Simulation summary

A neutral Cd vacancy (site 6 of 8) in Cd8SSe7 (space group P3m1, trigonal) (cell size N_atoms = 48) was studied in DFT (PBEsol) (remark: doubtful: the moment doesn't fit the electron count, so bands are partly filled on this k-mesh), where its net spin moment of the cell equals 0.801 μB and its largest spin moment on one atom equals 0.093 μB.
Sb replacing Ge in Ag2FeGeSe4 (space group Pm, monoclinic) (1/4 substitution) was studied in SOGGA (remark: doubtful: the moment doesn't fit the electron count, so bands are partly filled on this k-mesh), where its net spin moment of the cell equals 0.507 μB and its largest spin moment on one atom equals 3.212 μB.
Within DFT (PBEsol), a neutral O interstitial in Sr2FeAs2O6 (space group C2/m, monoclinic) (cell size N_atoms = 33) is found to have a net spin moment of the cell of 12 μB and a largest spin moment on one atom of 3.432 μB.
Bi replacing Si in Sn6SiO8 (space group F-43m, cubic) (1/4 substitution) was studied in DFT-LDA (remark: doubtful), where its net spin moment of the cell equals 0.004 μB and its largest spin moment on one atom equals 0.000 μB.
Sb replacing Sn in Mg4HfSnO8 (space group F-43m, cubic) (1/4 substitution) was studied in DFT (PBEsol), where its net spin moment of the cell equals 0.926 μB and its largest spin moment on one atom equals 0.124 μB.
Within MS2, Nb replacing Cd in CdTe (cadmium(II) telluride) (25% Nb substitution) is found to have a net spin moment of the cell of 2.93 μB and a largest spin moment on one atom of 1.712 μB.
A neutral Sr vacancy in Sr3NiPtO6 (space group R-3c) (44-atom cell) was studied in DFT (r2SCAN), where its net spin moment of the cell equals 10 μB and its largest spin moment on one atom equals 1.865 μB.
P substituting for N in MnCN2 (space group R-3m) (1 in 16) was studied in optB88-vdW, where its net spin moment of the cell equals 0.000 μB and its largest spin moment on one atom equals 4.449 μB.
A neutral O vacancy in HNiOF (space group R3m, rhombohedral) (cell size N_atoms = 28) was studied in DFT (r2SCAN), where its net spin moment of the cell equals 14 μB and its largest spin moment on one atom equals 1.709 μB.
Zr substituting for Ca (10-fold site) in Ca3SiO (space group Imma) (1 in 18) was studied in DFT (PBEsol) (remark: doubtful: the moment doesn't fit the electron count, so bands are partly filled on this k-mesh), where its net spin moment of the cell equals 0.740 μB and its largest spin moment on one atom equals 0.229 μB.
A neutral Au antisite on the Mg site in MgAu2O4 (space group C2/c, monoclinic) (cell size N_atoms = 28) was studied in r²SCAN+D4, where its net spin moment of the cell equals 1 μB and its largest spin moment on one atom equals 0.479 μB.
Ta substituting for La in rhombohedral LaGaO3 (space group R-3c) (1 in 8) was studied in r²SCAN+rVV10, where its net spin moment of the cell equals 2 μB.
Within WC, a neutral N vacancy in willemite-II Si3N4 (space group I-43d) (28-atom cell) is found to have a net spin moment of the cell of 1 μB and a largest spin moment on one atom of 0.103 μB.
Within DFT (r2SCAN), Bi replacing Te (site 4 of 6) in CdHgTe2 (space group P3m1, trigonal) (1/24 substitution) (remark: doubtful: the moment doesn't fit the electron count, so bands are partly filled on this k-mesh) is found to have a net spin moment of the cell of 0.556 μB and a largest spin moment on one atom of 0.123 μB.
Within DFT (r2SCAN), As replacing W (5-fold site) in triclinic La2W2O9 (1/4 substitution) is found to have a net spin moment of the cell of 1 μB and a largest spin moment on one atom of 0.496 μB.
Within DFT (PBEsol), Ga replacing Si in andalusite (Al2SiO5) (1/4 substitution) is found to have a net spin moment of the cell of 1 μB and a largest spin moment on one atom of 0.229 μB.
Within PBEsol+SOC, Ni replacing Zn (site 1 of 2) in MgZnSe2 (space group Cm, monoclinic) (biaxial ε_∥ = +0.8% in (10-10) ({211} in cubic indices), 1/8 substitution) is found to have a net spin moment of the cell of 1.997 μB, a largest spin moment on one atom of 1.166 μB and a largest orbital moment on one atom, in size of 0.146 μB.
Within DFT (r2SCAN), Ir replacing Sr in scheelite-type strontium molybdate(VI) (space group I41/a, tetragonal) (1/4 substitution) is found to have a net spin moment of the cell of 1 μB and a largest spin moment on one atom of 0.583 μB.
Au replacing Ga in GaN (gallium(III) nitride) (25% Au substitution) was studied in DFT-LDA, where its net spin moment of the cell equals 0.000 μB and its largest spin moment on one atom equals 0.000 μB.
In replacing Hg in SrHgO2 (space group R-3m, rhombohedral) (1/7 substitution) was studied in MS1, where its net spin moment of the cell equals 0.999 μB and its largest spin moment on one atom equals 0.201 μB.
Sb replacing Te in CdHg2SeTe2 (space group I-4m2, tetragonal) (1/10 substitution) was studied in DFT-LDA (remark: doubtful), where its net spin moment of the cell equals 0.263 μB and its largest spin moment on one atom equals 0.059 μB.
As replacing O (site 3 of 4) in Bi2GeO5 (space group Cm, monoclinic) (1/20 substitution) was studied in DFT (PBEsol), where its net spin moment of the cell equals 1 μB and its largest spin moment on one atom equals 0.353 μB.
Within hybrid DFT (HSE06), O replacing C in MgFe3C (space group R-3m, rhombohedral) (1/7 substitution) is found to have a net spin moment of the cell of 54.72 μB and a largest spin moment on one atom of 2.747 μB.
Ba substituting for Cs in Cs2Li2HfSe4 (space group C222) (1 in 8) was studied in N12, where its net spin moment of the cell equals 0.936 μB and its largest spin moment on one atom equals 0.138 μB.